* NbRuCuAl (F-43m): r2SCAN-L cell volume per atom 14.5 Å³/atom
* NaScS<sub>2</sub>O<sub>8</sub> (P-3m1): SevenNet-0 (machine-learned potential) lowest zone-centre optic mode frequency (negative when imaginary) -59.21 cm-1
* barium zinc oxide (Cmcm): DFT-PBEsol (remark: without LO-TO splitting) ω<sub>max</sub>(Γ) 633 cm-1
* TaSc<sub>2</sub>Ru<sub>3</sub> (P4/mmm): DFT-HSE06 (remark: without LO-TO splitting) ω<sub>max</sub>(Γ) 324 cm-1